Computed values

We ran rev-vdW-DF2//r²SCAN+rVV10 on the reaction [C4H9S]* + Ru(tmm)(CO)3 → [C4H9S]Ru(tmm)(CO)2* + CO (Ru(tmm)(CO)3 = tricarbonyl(trimethylenemethane)ruthenium) at a full inhibitor layer of butanethiol (bound by BuSH → C4H9S* + ½ H2; 5.7 per nm²), less one molecule per cell, on clean (0001) surface of ruthenium (in-plane cell area 1.57 nm²) (remark: not checked against measurements; from a constrained structure, not a true saddle; the true top may be higher) and found that its apparent barrier (transition state vs. separated reactants) is 1.46 eV and its activation energy Ea referenced to the adsorbed state is 1.92 eV.
When interstitial Au in alpha-quartz SiO2 (space group P3221) (with the pure elements as reservoirs) is calculated with HSE06 (remark: a lower state may be missing; not checked against measurements), the formation energy with the Fermi level at midgap is 4.26 eV, the energetically most favorable charge state, Fermi level halfway between VBM and CBM is 1 e, the formation energy at the VBM for charge state +2 is -0.39 eV, the formation energy at the VBM for charge state +1 is 0.35 eV and the formation energy at the VBM for charge state -1 is 10.49 eV.
When the wet-etch step in which HBr in water breaks the Ga-N bond of the GaN cluster model GaCl₂(H₂O)-NH₂ (microsolvated by 3 additional H2O, c(preassociated etchant) = 1 mol/L, entering ligand first adds to the metal center) is calculated with r²SCAN-D4/SMD//B3LYP-D4 (remark: this method missed its lab check; the metal has fewer neighbors than in many solids, so may react far more easily than its film; the metal may hold too few waters; ωB97M-V's barriers on metals are below measured ones), the ΔG‡ at 25 °C (maximum rise in G from the reactants or any prior minimum) is 48.1 kJ mol⁻¹ and the decadic logarithm of the Eyring–Polanyi rate per bond in s⁻¹ at 25 °C with the pre-formed etchant complex at 1 mol dm⁻³ is 4.4.
We ran RPBE ΔSCF on r²SCAN+rVV10 geometries on a surface Co atom (bonded to 9 Co, and to Cl of the adsorbate; 0.1 Å above the adsorbate-free surface's top heavy atom; one of 6 alike) beside intact adsorbed MoCl5 on bare Co(0001) (coverage 1.19 per nm²) (remark: its lab check passed, but had no case like this; its calibration, in a metal, may not carry over; at best metastable, as a reacted form is lower; about the mean of a spin-split line) and found that its binding energy Eb of the cobalt 2p3/2 level with respect to the Fermi energy after calibration to one experimental line is 778.05 eV.
When t-Hf₀.₅Zr₀.₅O₂ (space group P42/nmc) co-doped with 6.25% Y and 6.25% Ga on cation sites plus 3.12% compensating V_O per O site (fully relaxed, single Hf₁₄Zr₁₄Y₂Ga₂O₆₂ SQS) is calculated with PBEsol (remark: not checked against measurements; the tetragonal cell is distorted, and is tetragonal only on average; the cell is held, and may deform if free), the mean high-frequency relative permittivity is 5.21.
When Mg on Si's site in α-Si3N4 (space group P31c) (on the 6c site with 4 N neighbours at a mean 1.73 Å) is calculated with r2SCAN, the number of unpaired spins in charge state -1 is 1 and the number of unpaired spins in charge state -2 is 0.0.
We ran HSE06 ΔSCF on r²SCAN geometries on the O atom (of those within 4 Å) whose 1s level changes most at interstitial H (charge -1) in amorphous multicomponent oxide with In, Ga and Zn cations in a mole ratio of 1:1:4 (remark: not checked against measurements; a learned potential made the glass; without the cell's charged background, about 0.2 eV higher per unit of positive charge; some sites include a lasting rearrangement of the glass; most sites probably have a lower form) and found that its average O 1s binding energy shift of 16 sites with respect to the O average in the defect-free film is -0.40 eV, its O 1s BE shift vs. the defect-free film's O mean (lowest of 16 sites) is -1.09 eV, its ΔBE(O 1s) relative to the O mean in the defect-free film (max of 16 sites) is 0.86 eV, its average O 1s BE shift for the 3 sites with 1 In and 2 Zn nearest neighbors (vs. the O mean in the defect-free film) is -0.94 eV and its average O 1s BE shift for the 3 sites with 1 In and 3 Zn nearest neighbors (vs. the O mean in the defect-free film) is -0.59 eV.
When the reaction AsH3(g) → AsH2* + H* (dissociative adsorption) at the two atoms of one dimer (bare Si and bare Si) on 2×1-reconstructed clean Si(001) surface at −1.5% biaxial in-plane strain (in-plane supercell area 2.29 nm²) is calculated with transition-state theory on r²SCAN+rVV10 (remark: this method missed its lab check on barriers), the log10 k (s⁻¹) for barrier crossing from the adsorbed state, 1000 °C is 10.5.
When the reaction Si-N + NH3 → Si-NH2 + H-N of one molecule with one Si-N bond in SiOCN (amorphous, 11 at% H, model formula Si₄₀O₄₀N₁₈C₁₀H₁₄) (at one 1.75 Å bond picked for a low transition state and for a low product, with the attacked Si bonded to 2 O and 2 N, and the leaving N to 3 Si at angles of 125° and 126° to the bond) is calculated with r²SCAN+rVV10 (remark: this method missed its lab check on reaction energies; the glass is a bond-switching model), the reaction energy ΔE referenced to the isolated molecule and the bare glass, negative if favorable is -1.08 eV.
We ran r²SCAN+rVV10 on the etch step HF(g) → F (on 1 In) + H (on 1 O) (HF splitting its H-F bond, starting over In and O) on fluorinated (111) surface of bixbyite In₂O₃ bearing 3.4 bridging fluorine atoms per square nanometer (A_cell = 1.78 nm²) (remark: charges from the smooth valence density) and found that its net charge of the gas-derived atoms from Bader analysis of the adsorbed product state is -0.06 e.
We ran HSE06 on O interstitial in amorphous In-Ga-O (In:Ga = 2:1) (at a site where it rests at charge 0 as a peroxide ion, with O bonded to Ga at 1.98 Å, In at 2.30 Å, In at 2.32 Å, and O bonded to Ga at 2.13 Å, In at 2.13 Å) (remark: a learned potential made the glass; not checked against measurements, and a related check on crystals missed; a single hole may be bound too weakly; one site in one model) and found that its defect correlation energy U_eff is -0.98 eV.
We ran harmonic transition-state theory on rev-vdW-DF2 on the surface reaction SiHCl₃_ad → SiCl₃_ad + H_ad on Si-terminated MoSi₂(112) (tetragonal phase) in the presence of 16.9 coadsorbed F per nm² (slab cell with a surface area of 1.24 nm²) (remark: this method missed its lab check on clean surfaces' barriers; the surface itself rearranges; the layer rearranges into a higher form than its reference, and a lower one may exist; may include a further rebuilding of the surface; further bonds break past the saddle) and found that its log10 of the forward rate coefficient in s⁻¹ at 200 °C is -23.9, its log10 of the forward rate coefficient in s⁻¹ at 300 °C is -17.6, its log10 of the forward rate coefficient in s⁻¹ at 400 °C is -13.2, its log10 kb (s⁻¹ per site, unit coverages) at 300 °C is -6.5 and its log10 γ (reaction probability per gas-phase collision with the surface, no blocking by the layer, 300 °C) is -30.8.